Simulation summary

Crystal	Space group	Case	Method	Result
monoclinic AlB5N6	C2, No. 5	indium-on-boron substitution (site 2 of 3), substitution level 1/20	r2SCAN+D4	calculated largest energy gap near the Fermi level 3.946 eV; calculated E_LUMO − E_HOMO 3.946 eV
tetragonal YPt2Ge2	P4/nmm, No. 129	-	DFT-HSE06	N(E) within ~0.4 eV of E_F 0.419 states/eV per atom
tetragonal SbVO4	I41md, No. 109	neutral vanadium antisite on the antimony site, 24 atoms per supercell, pure elements as reference	DFT-PBEsol	energy of formation -3.1 eV
C15 ScAl2	-	-	DFT-PBEsol	N(E) within ~0.4 eV of E_F 0.546 states/eV per atom